DFT results

Compound & Symmetry & Theory & Remark & Hole mass (harmonic mean over directions) [m_e] \\
\hline
LuScTa2O8 & P2 & r²SCAN & doubtful & 2.174 \\
C6H4F8N2O6 & P-1 & r²SCAN+rVV10 & doubtful & 5.037 \\